DFT results

## the reaction Ir(cyclo[CH2CHCHCHCHCH])* → Ir* + cyclo[CH2CHCHCHCHCH]* on Ir(111)
RPBE//rev-vdW-DF2 results
activation barrier from the adsorbed reactant: 1.55 eV